Crystal  Symmetry  System  Functional  Remark  Surface energy [J/m2]
CuNiMo  P-6m2  (11-20) surface plane, t_film = 4.1 Å  DFT (r2SCAN)  -  2.40
SrMnSi  P4/nmm  (100) surface, 7.9 Å film  DFT (r2SCAN)  doubtful: it includes the strain energy of another functional's geometry  1.16
TlGaSe2  I4/mcm  (100) surface, 8.0 Å film  DFT (r2SCAN)  -  0.20
VTa3Hf2C6  C2/m  (100) surface plane, t_film = 14.1 Å  r2SCAN+SOC  doubtful: it includes the strain energy of another functional's geometry  3.64
MoW2Ta2  R-3m  (0001) surface plane, t_film = 13.7 Å  DFT (PBEsol)  -  3.56
Mo13W2  P-1  (001) surface plane, t_film = 12.8 Å  DFT (r2SCAN)  doubtful: a label or description may not fit the structure that was computed  3.60
UCuPO  P4/nmm  (100) surface, 7.4 Å film  MACE-MPA-0 (machine-learned potential)  -  1.24
IrLa2Ca  R-3m  (11-20) surface plane, t_film = 8.3 Å  hybrid DFT (HSE06)  doubtful: it includes the strain energy of another functional's geometry  0.80
Cu3Pd3Cr  P63/m  (0001) surface plane, t_film = 6.6 Å  hybrid DFT (HSE06)  not the ground state; doubtful: it includes the strain energy of another functional's geometry  1.20
Zr3Ir2PdAl3  P-62m  (10-10) surface, 18.5 Å film  hybrid DFT (HSE06)  doubtful: it includes the strain energy of another functional's geometry  2.32
ZnRhRuV  F-43m  (110) surface plane, t_film = 6.3 Å  DFT (PBEsol)  -  2.51
Sc2SbTe  P63/mmc  (11-20) surface, 6.1 Å film  DFT (r2SCAN)  -  0.97
SnIn3  Pm-3m  (111) surface plane, t_film = 10.8 Å  DFT (LDA)  doubtful: it includes the strain energy of another functional's geometry  0.49
CuCo6  C2/m  (001) surface plane, t_film = 7.3 Å  MACE-MPA-0 (machine-learned potential)  -  2.69
Nb2PdAl3  P63/mmc  (10-10) surface, 13.5 Å film  vdW-DF-C09  doubtful: it includes the strain energy of another functional's geometry  2.45
Ni2PtCo3Fe4  Amm2  (010) surface plane, t_film = 7.2 Å  DFT (PBEsol)  -  2.73